Simulation summary

formula & space group & case & functional & net magnetization [Bohr magnetons per atom] \\
\hline
VZn2Ge & P4/mmm & on the lattice of HfZn2Ge & DFT (PBEsol) & 0.34 \\